Computed values

DFT (r2SCAN) predicts that the (0 0 1) surface of lithium lanthanum manganese oxide LiLa$_3$MnO$_7$ (P2$_1$/m) has an ionization potential (IP) of 4.47 eV. DFT (r2SCAN) predicts that Al$_2$GaNa$_4$Si$_3$O$_{12}$Br (0 1 0) (Cc) has an ionization potential (IP) of 5.75 eV. r2SCAN+rVV10 gives In$_3$AsP$_2$ (0 1 0) (Cc) an ionization potential (IP) of 5.32 eV. r2SCAN+rVV10 predicts that the (0 0 1) surface of potassium titanium niobium oxide KTiNbO$_5$ (Pnma) has an ionization potential (IP) of 6.15 eV.